DFT results

monoclinic Y<sub>2</sub>(CN<sub>2</sub>)<sub>3</sub> (yttrium cyanamide) (C2/m) by r²SCAN -> atomic volume 13 Å^3/atom